First-principles data

LuAgF4 (#123) / PET-MAD-S 1.6 (machine-learned potential) / elastic constant C44: 29.51 GPa / Poisson's ratio (Hill average): 0.305 / longitudinal speed of sound in a polycrystal: 4.552 km/s / transverse speed of sound in a polycrystal: 2.409 km/s / elastic Debye temperature: 335.5 K
VSn2S3Se3 (#146) / r2SCAN+D3(BJ) / lowest optical phonon at the zone centre (negative if imaginary): 57.30 cm⁻¹
Cd2Al2S2Se3 (#164), on the lattice of Mg2Al2S2Se3 / HSE06+D3 / calculated band gap: 1.43 eV
A15 V3Au (Pm-3n) / DFT-HSE06 / calculated band gap: 0.00 eV; vs observed: band gap = 0 eV (A15, a metal, no gap)
As4Se3O4 (#38) / DFT-PBEsol / volume: 15.8 Å³/atom
ThTlInF6 (#174), +3% biaxial strain in the (0001) plane, other dimensions held / DFT-PBEsol (remark: without LO-TO splitting) / top optical phonon: 425 cm-1
Mo2RuRh3Si2 (#107), -2.4% uniaxial strain along [110], other dimensions held / DFT-r2SCAN / mean distance to the nearest neighbour: 2.507 Å / shortest distance from Ru to its first shell of neighbours: 2.430 Å / longest distance from Ru to its first shell of neighbours: 2.430 Å
Sc3GaAlN5 (#160), -1.5% uniaxial strain along [0001] / DFT-PBEsol / volume: 12.8 Å³/atom
TaRhPt (P63/mmc) / DFT-HSE06 / bulk modulus: 274 GPa
CuNiSb (#129) / DFT-PBEsol (remark: without LO-TO splitting) / top optical phonon: 231 cm-1
MgCd3Zn2Se6 (#156), +2.4% biaxial strain in the (11-20) plane / DFT-HSE06 / strain normal to the (11-20) plane: -2.149 %
K3NaMoWO8 (#156) / DFT-PBEsol / calculated band gap: 4.61 eV
Ga2Al2P3Sb (#156) / DFT-r2SCAN / volume: 22.4 Å³/atom
La2Ti2GeO9 (#12) / DFT-r2SCAN / energy of formation: -3.25 eV/atom
TiSn2Se6 (#12) / r2SCAN+rVV10 / volume: 25.2 Å³/atom
MgGeSe3 (#148) / BLYP / energy of formation: -0.48 eV/atom
FrKI2 (#166) / vdW-DF-cx / energy of formation: -1.74 eV/atom
Li2CaOS (#123) / SevenNet-l3i5 (machine-learned potential) (remark: without LO-TO splitting) / top optical phonon: 473 cm-1
Mg2Hg2SeTe3 (#156), on the lattice of Cd2Hg2SeTe3 / MACE-MPA-0 (machine-learned potential) (remark: without LO-TO splitting) / top optical phonon: 242 cm-1
In2GaAsSb2 (#115), at 2 GPa / PET-MAD-S 1.6 (machine-learned potential) (remark: without LO-TO splitting) / top optical phonon: 230 cm-1
CsSnAlF6 (#1) / DFT-PBEsol / shear modulus (Hill average): 11.02 GPa / Young's modulus (Hill average): 28.21 GPa / Poisson's ratio (Hill average): 0.280 / longitudinal speed of sound in a polycrystal: 2.961 km/s / transverse speed of sound in a polycrystal: 1.636 km/s
Sr8Sb3As (#38) / MACE-MPA-0 (machine-learned potential) / energy of formation: -0.84 eV/atom
Pb4MgS5 (#166), at 1 GPa / DFT-PBEsol / lowest optical phonon at the zone centre (negative if imaginary): 36.41 cm⁻¹
Al5P2Sb2As (#1) / DFT-r2SCAN / mean distance from Sb to its 4 nearest neighbours: 2.642 Å